When N diffusion along the coincidence interface of W(001) with TiN(001) (matched at 8:9 surface cells, rotated by 45°, TiN strained by -0.2% and -0.2%) is calculated with RPBE (remark: the same calculation in r2SCAN missed its lab check; an idealized interface), the energy difference between interstitial N and the most stable state of N there is 0.00 eV. When N diffusion along the coincidence interface of Ru(0001) with N-terminated WC-type TaN(0001) (16:13 supercell match, relative rotation 13.9°, with the strain (2.2% and 2.2%) applied to TaN) is calculated with RPBE (remark: the same calculation in r2SCAN missed its lab check; an idealized interface; some host atoms leave their sites in the lowest form), the energy difference between interstitial N and the most stable state of N there is 0.37 eV. We ran RPBE on N diffusion along the (11-21)[1-100] symmetric tilt grain boundary in hcp Ti (remark: the same calculation in r2SCAN missed its lab check) and found that its energy difference between interstitial N and the most stable state of N there is 0.00 eV.